Task: estimate the PBEsol ΔSCF on HSE06 geometries result for a Si atom (bonded to 4 Si at 2.35 to 2.39 Å; 2.3 Å from the defect's centre; 3.3 Å into the Si from the interface) at a Si vacancy (charge -1; spin moment 1 μB; 4.8 Å into the Si from the interface) in a stack of SiO2 on (001) silicon (model 3) (remark: atoms' shifts narrowly missed their lab check; one small model of the interface; the mean of any spin-split line; atoms move off their sites; the frozen core made Si's shifts 12% too large in test molecules).
Answer: Si 2p binding energy minus its mean over interior atoms of the silicon without the defect -0.36 eV